Computed values

| Crystal | Space group | Functional | Mean interatomic distance between titanium and its 10 nearest neighbouring atoms [Å] |
|---|---|---|---|
| NbSi4Ti | #2 | r2SCAN | 2.677 |